Task: estimate the PET-OMat-S (machine-learned potential) result for Sc3InN4 [No. 15].
Answer: energy relative to the C2/m order with 42% unlike pairs -0.447 meV/atom